Simulation summary

Sn2P2S6 (space group P21/c), (011) surface; r²SCAN+rVV10; E_surf: 0.2 J/m2
Rb5O2F (space group Cmcm, no. 63); DFT-r2SCAN; net magnetization: 0.0 Bohr magnetons per atom
Ca2BeN2 (space group P21/c); r²SCAN, without spin-orbit coupling, over all directions; electron effective mass: 1.20 m_e
cesium samarium manganese selenide CsSmMnSe3 (space group Cmcm, no. 63); DFT-HSE06 (remark: 4f levels left out); calculated E_gap: 2.9 eV
Hg4Te2SeS (space group I-42m, no. 121); r²SCAN+rVV10; formation enthalpy: -0.2 eV per atom
Y3Ag (space group Pnma); DFT-r2SCAN; formation enthalpy: -0.1 eV per atom
La2Sn2O7 (space group P-1); DFT-r2SCAN; maximum zone-center phonon frequency without the nonanalytic correction: 733 cm^-1; Raman scattering efficiency of the strongest peak in the 120–400 cm⁻¹ range: 48.1 10⁻⁹ per cm and steradian; integrated intensity of the strongest Raman peak between 120 and 400 cm⁻¹ relative to the whole spectrum: 4 %; total Raman dS/dΩ (non-LO modes, 120–400 cm⁻¹): 463.4 10⁻⁹ per cm and steradian
Zr2GeAs3 (space group P-4m2, no. 115), (001) slab; DFT-r2SCAN; E_surf: 0.8 J/m2
copper magnesium aluminum selenide CuMg2AlSe4 (space group I-42m, no. 121); phonons at Γ and the response to a field (r²SCAN+rVV10); relative permittivity εr (static, AMSET input): 7.6; ħω_po: 41 meV
PbBrCl (space group Pnma, no. 62); optB86b-vdW; formation enthalpy: -1.2 eV per atom
intermetallic FeGa (space group R-3m, no. 166); DFT-r2SCAN; formation enthalpy: -0.1 eV per atom
ThOSe (space group P4/nmm, no. 129); DFT-r2SCAN; formation enthalpy: -3.2 eV per atom
BaGa2SiSe6 (space group P1); r²SCAN+rVV10; G: 17 GPa; elastic modulus: 45 GPa
radium tantalum oxide Ra2Ta5O9 (space group P4/mmm, no. 123); DFT-r2SCAN; theoretical density: 11.49 g/cc; decomposition energy ΔEd (compound minus competing phases): 23 meV/atom; cohesive energy: 7.04 eV per atom; DOS at the Fermi level: 0.13 per eV per atom
K2NiF4-type Ba2RuO4 (space group I4/mmm, no. 139); DFT-r2SCAN; theoretical density: 6.81 g/cc; decomposition energy ΔEd (compound minus competing phases): -8 meV/atom; cohesive energy: 5.40 eV per atom; DOS at the Fermi level: 0.29 per eV per atom
VMo4Si3 (space group I4/mcm), (411) surface; DFT-r2SCAN; WF: 4.3 eV
copper indium selenide CuIn2Se4 (space group I-4, no. 82), (121) slab; r²SCAN+rVV10; E_surf: 0.5 J/m2
YAgCr2O8 (space group I-4); DFT-r2SCAN; theoretical density: 4.94 g/cc; decomposition energy ΔEd (compound minus competing phases): 7 meV/atom; cohesive energy: 5.16 eV per atom
barium aluminum nitride Ba3Al3N5 (space group P-1, no. 2); DFT-r2SCAN; theoretical density: 5.25 g/cc; decomposition energy ΔEd (compound minus competing phases): 42 meV/atom; cohesive energy: 4.89 eV per atom
Er3GaS6 (space group Cmc21), (221) surface; r²SCAN+rVV10; E_surf: 0.8 J/m2
gadolinium vanadium oxide GdV2O4 (space group I41/amd, no. 141); Boltzmann equation in r²SCAN; off-diagonal fraction κOD/κL at 300 K (BTE, r2SCAN): 5.36 %; average relative linewidth ⟨Γ/ω⟩ at 300 K from the r2SCAN phonon Boltzmann equation: 1.45 %
V5GeSi2 (space group I4/mcm, no. 140); DFT-r2SCAN; net magnetization: 0.0 Bohr magnetons per atom
intermetallic Fe2Ir (space group Cmcm, no. 63), (131) slab; DFT-r2SCAN; WF: 4.9 eV
strontium gallium arsenide SrGa2As2 (space group P2/m, no. 10); r²SCAN+rVV10; G: 42 GPa; elastic modulus: 101 GPa